Calculated properties

compound & symmetry & case & functional & remark & result \\
\hline
SrCaNH & Imma & - & r²SCAN & - & energy of formation -0.85 eV per atom \\
CoAgCu & C2/m & (100) surface, 11.9 Å film & MACE-MPA-0 (machine-learned potential) & - & surface energy 1.36 J/m² \\
orthorhombic ruthenium diboride & - & Ru-site Ti (Ti_Ru), on 1 of 8 sublattice sites & AM05 & doubtful: it includes the strain energy of another functional's geometry & substitution energy -0.82 eV \\
intermetallic Ag3Zn3In (0001) & #176 & 4.6 Å thick film & HSE12s & doubtful: it includes the strain energy of another functional's geometry & surface energy 0.65 J/m² \\
Ag3TeSe3Br & #160 & Se-site Sb (Sb_Se), on 1 of 12 sublattice sites & LAK & - & net spin moment of the cell 1 μB; largest spin moment on one atom 0.284 μB \\
shcherbinaite (vanadium(V) oxide) & - & (100)-oriented surface, 3.5 Å thick film & LDA & doubtful: it includes the strain energy of another functional's geometry & surface energy 0.54 J/m² \\
CoAu5 & P4/mmm & (110) surface, 8.1 Å film & GGA-PBEsol & - & density of states within about 0.2 eV of the Fermi level 0.764 states/eV per atom; largest spin moment on one atom 1.959 μB \\
W5Mo3 & Pmm2 & neutral W-on-Mo antisite (next to 4 Mo and 4 W), 32-atom cell, W-rich & r²SCAN & - & defect formation energy -0.01 eV \\
intermetallic Pd4Cd3Ag2 & #71 & - & r²SCAN & - & density 10.68 g/cm³; mean distance to the nearest neighbour 2.838 Å; lattice constant a 3.953 Å; lattice constant b 8.665 Å; lattice constant c 8.882 Å; mean distance from Ag to its 12 nearest neighbours 2.895 Å \\
BaYPt2 & P4/mmm & (110) surface, 7.5 Å film & MS-PBEl & doubtful: it includes the strain energy of another functional's geometry & surface energy 0.72 J/m² \\
ScNi4Au & F-43m & neutral Au-on-Ni antisite, 24-atom cell & r²SCAN & - & density of states within about 0.4 eV of the Fermi level 0.874 states/eV per atom \\
FrLiPo & P4/nmm & neutral Fr vacancy, 24-atom cell & HSE & - & theoretical widest gap near the Fermi level 1.932 eV; theoretical gap between filled and empty levels 0.000 eV \\
intermetallic NbAu2 (11-20) & #191 & 9.2 Å thick film & GGA-PBEsol & - & density of states within about 0.2 eV of the Fermi level 0.987 states/eV per atom \\
Ga6As5Sb & #156 & neutral vacancy on the As sublattice (V_As) (site 2 of 5), 36-atom supercell & GGA-PBEsol & - & theoretical gap between filled and empty levels 0.000 eV \\
NbTi2Te2Se4 & C2/m & - & r2SCAN+SOC & doubtful: it includes the strain energy of another functional's geometry & energy of mixing from NbTi2Te6 and NbTi2Se6 in the C2/m structure 3.540 meV/atom \\
intermetallic MnFe5CoNi5 & #99 & - & LDA & - & density of states within about 0.4 eV of the Fermi level 1.144 states/eV per atom; spin polarisation near the Fermi level -4.10 %; largest spin moment on one atom 2.364 μB \\
Na2TlAs & P21/m & (010) surface, 6.8 Å film & GGA-PBEsol & - & electron affinity 2.96 eV \\
Ga3AlP3As & #6 & neutral Ga-on-P antisite (Ga_P) (next to 2 Al and 2 Ga), 32-atom supercell, elemental reference states & r²SCAN & - & defect formation energy 3.42 eV \\
HfSn2S2Se4 & - & 2D slab & LDA & - & ionization potential 6.09 eV \\
silicon carbide (SiC) & #5 & Si-site Ge (Ge_Si) (site 2 of 3), on 1 of 15 sublattice sites & LDA & doubtful: the cells may differ in a second way, such as a distortion that only some of them made, so their differences needn't come from the stated change & density of states within about 0.4 eV of the Fermi level 0.157 states/eV per atom \\
neptunium trichloride (NpCl3) & #176 & (0001)-oriented surface, 10.5 Å thick film & HSE & - & largest spin moment on one atom 3.958 μB \\
lutetium oxyselenide (Lu2O2Se) & #194 & (11-20)-oriented surface, 5.6 Å thick film & vdW-DF-cx & - & ionization potential 4.91 eV \\
chromium titanium molybdenum nitride (CrTi2MoN4) & #156 & Cr-site Fe (Fe_Cr), on 1 of 4 sublattice sites & r²SCAN & doubtful: it includes the strain energy of another functional's geometry & substitution energy 0.39 eV \\
La2CoPtGe4 & Amm2 & - & r²SCAN & - & density of states within about 0.2 eV of the Fermi level 0.468 states/eV per atom \\
rhodium molybdenum oxide (Rh2MoO6) & #136 & (001)-oriented surface, 18.0 Å thick film & HSE & doubtful & theoretical smallest direct gap 0.750 eV \\
L12 CrPd3 & Pm-3m & - & r²SCAN & - & density of states within about 0.4 eV of the Fermi level 1.060 states/eV per atom; largest spin moment on one atom 3.524 μB \\
rubidium thallium niobium selenide (RbTl2NbSe4) & #121 & - & r²SCAN & - & onset of strong absorption (10 per μm) 2.600 eV; reflectance at 589 nm 25.67 %; refractive index at 589 nm 3.054; extinction coefficient at 589 nm 0.000; refractive index at 193 nm 1.162; extinction coefficient at 193 nm 1.806 \\
Na5CuO2S & #123 & Cu-site Ag (Ag_Cu), on 1 of 4 sublattice sites & HSE & - & theoretical widest gap near the Fermi level 3.130 eV; theoretical gap between filled and empty levels 3.130 eV \\
intermetallic Nb5Mo4 (110) & #139 & 20.4 Å thick film & HSEsol & - & work function 4.68 eV \\
cesium lanthanum silver iodide (Cs2LaAgI6) & #164 & (10-10)-oriented surface, 7.2 Å thick film & SCAN+rVV10 & - & electron affinity 2.24 eV \\
intermetallic V8Mo4Cr & #12 & - & r²SCAN & - & theoretical band gap 0.00 eV \\
BaAu2GeTe4 (010) & #23 & 15.9 Å thick film & PBEsol+D3(BJ) & doubtful: it includes the strain energy of another functional's geometry & surface energy 0.48 J/m² \\